{"formula": "S6Sn2Zr", "case": "phosphorus atom occupying a sulfur lattice site (next to 1 Sn and 2 Zr) in a sheet, 16.7% P doping", "xc": "WC", "calculated gap between the highest occupied and lowest unoccupied levels [eV]": 0.000}